fcc Au(111) on rhombohedral MgAl2Se4(0001), coincidence cell 2 by r2SCAN+rVV10 → shortest interatomic distance across the interface 3.08 angstrom, interface dipole (ID) 0.947 eV
antiperovskite Ti3AlN(111) on rhombohedral MgTiO3(0001) by r2SCAN+rVV10 → shortest interatomic distance across the interface 1.93 angstrom, interface dipole (ID) 2.15 eV
P213 PdGa(100) on Pca21 ZrO2(110), fit 2 by r2SCAN+rVV10 → shortest interatomic distance across the interface 1.91 angstrom, interface dipole (ID) 1.21 eV
fcc Ag(110) on orthorhombic TlF(100) by r2SCAN+rVV10 → shortest interatomic distance across the interface 2.86 angstrom, interface dipole (ID) 0.901 eV
P63/mmc Re(0001) on P63/mmc GaSe(0001), fit 2 by r2SCAN+rVV10 → shortest interatomic distance across the interface 2.60 angstrom, interface dipole (ID) 0.905 eV
bcc K(100) on monoclinic Ba2Bi2O5(011) by r2SCAN+rVV10 → shortest interatomic distance across the interface 2.53 angstrom, interface dipole (ID) 0.411 eV
orthorhombic NbB(001) on triclinic Ca2V2O7(001) by r2SCAN+rVV10 → shortest interatomic distance across the interface 2.03 angstrom, interface dipole (ID) -0.342 eV
cubic RuAl(100) on sodalite-type Ca4Al6O13(100) by r2SCAN+rVV10 → shortest interatomic distance across the interface 2.03 angstrom, interface dipole (ID) 1.86 eV
cubic ScAl3(100) on tetragonal MgF2(100) by r2SCAN+rVV10 → shortest interatomic distance across the interface 2.16 angstrom, interface dipole (ID) -0.0799 eV
rock-salt ThSe(100) on tetragonal AgInSe2(101) by r2SCAN+rVV10 → shortest interatomic distance across the interface 2.93 angstrom, interface dipole (ID) -1.93 eV
cubic ZrRh3(110) on rhombohedral BiAlO3(11-20) by r2SCAN+rVV10 → shortest interatomic distance across the interface 2.07 angstrom
hexagonal TaS2(0001) on zircon-type HfSiO4(100) by r2SCAN+rVV10 → shortest interatomic distance across the interface 2.85 angstrom, interface dipole (ID) -0.182 eV